DFT results

Task: estimate the DFT (PBEsol) result for the neutral point defect V_K (site 1 of 2) in K₂CdPbO₄ (P2/m, monoclinic) (32 atoms per supercell, pure elements as reference).
Answer: energy of formation 3.19 eV

Q: What does r2SCAN+rVV10 give for the neutral point defect Oᵢ in Mg₂Pt₆B (P4/mmm, tetragonal) (36 atoms per supercell, pure elements as reference)?
A: The energy of formation is -0.45 eV.